Q: What does r2SCAN meta-GGA give for KCs$_{2}$AsF$_{6}$ in Fm$\bar{3}$m (remark: without LO-TO splitting)?
A: The highest Γ-point phonon frequency is 479 1/cm.

Task: estimate the r2SCAN meta-GGA result for AlYLi$_{2}$Se$_{2}$S$_{2}$ in C2 (remark: without LO-TO splitting).
Answer: highest Γ-point phonon frequency 420 1/cm

Task: estimate the DFT (PBEsol) result for KGeSb in P6$_{3}$mc (remark: without LO-TO splitting).
Answer: highest Γ-point phonon frequency 218 1/cm

Q: What does HSEsol give for TiAl (titanium monoaluminide) in Pm$\bar{3}$m (lattice fixed to that of FeAl) (remark: without LO-TO splitting)?
A: The highest Γ-point phonon frequency is 510 1/cm.

Task: estimate the DFT (PBEsol) result for Mg$_{4}$IrPdGe$_{2}$ (magnesium iridium palladium germanide) in P$\bar{6}$m2 (remark: without LO-TO splitting).
Answer: highest Γ-point phonon frequency 326 1/cm

Q: What does PET-MAD-S 1.6 (machine-learned potential) give for MgMoO$_{4}$ (magnesium molybdate) in I4$_{1}$/a (remark: without LO-TO splitting)?
A: The highest Γ-point phonon frequency is 855 1/cm.

Q: What does PET-OMat-S (machine-learned potential) give for Cs$_{2}$TeO$_{4}$ (caesium tellurate) in I4/mmm (remark: without LO-TO splitting)?
A: The highest Γ-point phonon frequency is 690 1/cm.

Q: What does r2SCAN meta-GGA give for ordered Mg$_{0.5}$Zn$_{0.5}$BeS$_{2}$ in P$\bar{4}$2m (under biaxial strain of -1% in the (001) plane) (remark: without LO-TO splitting)?
A: The highest Γ-point phonon frequency is 566 1/cm.

Q: What does r2SCAN meta-GGA give for Ag$_{4}$CaAs$_{2}$ (silver calcium arsenide) in R$\bar{3}$m (lattice fixed to that of Ag$_{4}$CaSb$_{2}$) (remark: without LO-TO splitting)?
A: The highest Γ-point phonon frequency is 142 1/cm.

Q: What does r²SCAN+D3(BJ) give for Zr$_{2}$SnSe$_{6}$ (zirconium tin selenide) in P$\bar{3}$m1 (remark: without LO-TO splitting)?
A: The highest Γ-point phonon frequency is 264 1/cm.

Q: What does r2SCAN meta-GGA give for MgVO$_{3}$ (magnesium vanadium oxide) in Cmcm (+1.6% (100) biaxial strain, out-of-plane dimension fixed) (remark: without LO-TO splitting)?
A: The highest Γ-point phonon frequency is 965 1/cm.

Task: estimate the PET-OMAD-S (machine-learned potential) result for orthorhombic iridium monosilicide (remark: without LO-TO splitting).
Answer: highest Γ-point phonon frequency 448 1/cm